formula; space group; functional; result
Fe5Te4; P4mm; DFT (r2SCAN); "maximum magnetic moment on an individual atom 2.99 μB; magnetization 0.00 T; magnitude of the spin polarization at the Fermi level 0.00 %; energy of the lowest non-ferromagnetic order relative to the ferromagnetic state -76 meV per magnetic atom"
HfMn2Si2; I4/mmm; DFT (r2SCAN); V/N 14.2 Å³ per atom